First-principles data

We ran PBEsol on Si: silicon with 1 F, 1 Sb and 1 Si added, structure 8db295 and found that its energy relative to the starting structure is -0.60 eV. When HfO2: polar orthorhombic HfO2 with 3 Si and 1 H added, and 3 Hf removed, in charge state −1, structure 34cf14 is calculated with PBEsol, the energy relative to the starting structure is -1.73 eV.